DFT results

crystal & space group & system & theory & electronic density of states near the Fermi level (within about 0.2 eV) [states/eV per atom] \\
\hline
tetragonal HfZrGa$_2$ & I-4m2, tetragonal & - & r2SCAN+rVV10 & 0.459 \\
monoclinic Mg$_2$Pd$_3$Zn$_4$ & C2/m, monoclinic & - & r²SCAN & 0.280 \\
Sc2As & P4/nmm & (001) surface, 14.8 Å film & HSE & 0.737 \\
(110) monoclinic Rb$_4$Hg$_2$O surface & C2/m, monoclinic & 12.4-Å-thick slab & vdW-DF3-opt2 & 0.465 \\